Calculated properties

Calculations on melt-quenched amorphous 76ZnO·15GeO2·9SiO2 with r²SCAN (remark: a learned potential made the glass) yield a low-frequency dielectric constant of 11.637.
With r²SCAN+rVV10, we obtain for melt-quenched amorphous Al0.7Si0.3O0.66N0.66 (remark: a learned potential made the glass) an amorphous limit of thermal conductivity (Cahill–Pohl) at 300 K of 1.5 W m-1 K-1, a Cahill-Pohl lower limit to the thermal conductivity at high T of 2.1 W m-1 K-1, a speed of sound (longitudinal) of 8.85 km/s and a transverse speed of sound of 4.98 km/s.
Calculations on amorphous Ta60Zr32Ba8 oxide with r²SCAN+rVV10 (remark: a learned potential made the glass) yield a density of 7.13 g/cm3.
With r²SCAN+rVV10, we obtain for amorphous Hf90Al10 oxynitride with 14% N (remark: a learned potential made the glass; this method failed its lab check; its conductivities tend to be low) an AF thermal conductivity at 100 K of 0.390 W m-1 K-1, an AF thermal conductivity at 150 K of 0.537 W m-1 K-1, an AF thermal conductivity at 200 K of 0.653 W m-1 K-1, an AF thermal conductivity at 250 K of 0.740 W m-1 K-1, an AF thermal conductivity at 400 K of 0.885 W m-1 K-1 and an AF thermal conductivity at 500 K of 0.931 W m-1 K-1.
With HSE, we obtain for Si-site C in melt-quenched amorphous Si42.86N57.14 (at.%) (averaged over sites) (remark: this method failed its lab check in oxides; a learned potential made the glass; only 3 of 6 sites gave a value) an effective electron–electron correlation energy U (charge state -1) of -0.41 eV.
Calculations on amorphous Hf77Ta17Al6 oxide with r²SCAN+rVV10 (remark: a learned potential made the glass; this method failed its lab check; its conductivities tend to be low) yield an AF thermal conductivity at 100 K of 0.396 W m-1 K-1, an AF thermal conductivity at 150 K of 0.549 W m-1 K-1, an AF thermal conductivity at 200 K of 0.669 W m-1 K-1, an AF thermal conductivity at 250 K of 0.759 W m-1 K-1, an AF thermal conductivity at 400 K of 0.908 W m-1 K-1 and an AF thermal conductivity at 500 K of 0.956 W m-1 K-1.
With r²SCAN, we obtain for melt-quenched amorphous (HfO2)0.93(ZrO2)0.07 (remark: a learned potential made the glass) a low-frequency dielectric constant of 19.872.
Calculations on melt-quenched amorphous 6.6La2O3-3.5Nb2O5-19.4B2O3-8.1SiO2-62.4MgO (mol%) with r²SCAN+rVV10 (remark: a learned potential made the glass; this method failed its lab check; its conductivities tend to be low) yield an AF thermal conductivity at 100 K of 0.444 W m-1 K-1, an AF thermal conductivity at 150 K of 0.628 W m-1 K-1, an AF thermal conductivity at 200 K of 0.749 W m-1 K-1, an AF thermal conductivity at 250 K of 0.828 W m-1 K-1, an AF thermal conductivity at 400 K of 0.951 W m-1 K-1 and an AF thermal conductivity at 500 K of 0.990 W m-1 K-1.
Calculations on Hf-site Sc in melt-quenched amorphous Hf16.67Si16.67O66.67 (averaged over sites) with r²SCAN (remark: the same calculation in HSE06 failed its lab check; a learned potential made the glass) yield a transition level ε(0/−) measured from the VBM of 0.45 eV.
Calculations on melt-quenched amorphous Si36C40N24 (2.122 g/cm3) with r²SCAN+rVV10 (remark: a learned potential made the glass) yield a tensile modulus of 135.701 GPa, an average coordination number of 3.220, an average nearest-neighbor bond length of 1.761 angstrom, an energy of formation of 0.034 eV/atom and a hydrostatic stress (compression positive) of -3.653 GPa.
Calculations on melt-quenched amorphous B74N26 (3.061 g/cm3) with r²SCAN+rVV10 (remark: a learned potential made the glass) yield a tensile modulus of 591.494 GPa, an average coordination number of 4.833, an average nearest-neighbor bond length of 1.662 angstrom, an energy of formation of -0.284 eV/atom and a hydrostatic stress (compression positive) of 16.989 GPa.
With r²SCAN+rVV10, we obtain for melt-quenched amorphous 58.7Al2O3·23.8SrO·17.5ZrO2 (remark: a learned potential made the glass) a harmonic lattice specific heat CV at 100 K of 0.222 kJ/(kg K), a harmonic lattice specific heat CV at 150 K of 0.356 kJ/(kg K), a harmonic lattice specific heat CV at 200 K of 0.469 kJ/(kg K), a harmonic lattice specific heat CV at 250 K of 0.560 kJ/(kg K), a harmonic lattice specific heat CV at 300 K of 0.632 kJ/(kg K) and a harmonic lattice specific heat CV at 400 K of 0.729 kJ/(kg K).